r2SCAN+rVV10 predicts that HfI4 adsorbed on a full inhibitor layer of acetylacetone (enol) (bound by Hacac → C5H7O2* + ½ H2; 2.7 per nm²), less one molecule per cell, on pristine Cu(111) (1.48 nm² surface unit cell) (remark: the inhibitors move aside, over an unknown barrier) has a shortest iodine–copper distance, from the molecule to the surface of 2.71 Å, a shortest hafnium–copper distance, from the molecule to the surface of 2.66 Å, a d_min(Hf_molecule–O_inhibitor) of 1.96 Å, an elevation of the precursor's Hf above the highest non-hydrogen atom of the undisturbed layer of -1.2 Å and a Bader net charge of the adsorbate of 0.18 e.